According to r2SCAN+rVV10, a vacuum-separated ZrO2 (111) slab containing 10 cation layers and constructed from the monoclinic structure (space group P21/c) (bare) (remark: not checked against measurements; the k-mesh can miss a band edge) has an E_vac − E_VBM averaged over both surfaces of 7.12 eV, a mean of the top- and bottom-surface EAs of 3.05 eV and a calculated E_gap (counting any surface states) of 4.07 eV.
According to one-shot HSE06 on r2SCAN+rVV10 orbitals and geometries, a free-standing (001) film of 6 cation layers cut from antipolar orthorhombic (Pbca) HfO2 (indexed on a 10.0 × 5.2 × 5.0 Å cell, at +3% biaxial strain, bare) (remark: not checked against measurements; the k-mesh can miss a band edge) has an E_vac − E_VBM averaged over both surfaces of 8.86 eV, a mean of the top- and bottom-surface EAs of 3.21 eV and a calculated E_gap (counting any surface states) of 5.65 eV.
At the HSE06 on r2SCAN+rVV10 geometries level, a free-standing (110) film of 8 cation layers cut from polar orthorhombic (Pca21) Hf0.5Zr0.5O2 (polar axis c, Hf and Zr in alternate planes, at +3% biaxial strain, bare) (remark: this method missed its lab check; the k-mesh can miss a band edge) shows an IE from the bulk valence band edge (two-face mean) of 6.84 eV.